DFT results

CaMgSi2O6 (space group P-1), temperature: 1200 by PET-MAD, by classical dynamics => linear thermal expansivity α averaged over 300–1200 K in MD with a foundation potential 10.1 ×10⁻⁶ K⁻¹
GePtZr (space group F4̄3m, cubic), temperature: 1200 by PET-MAD => linear thermal expansivity α averaged over 300–1200 K in MD with a foundation potential 8.9 ×10⁻⁶ K⁻¹, difference between the highest and lowest axial thermal expansion coefficients over 300–1200 K from molecular dynamics with a universal machine-learning potential 0.0 ×10⁻⁶ K⁻¹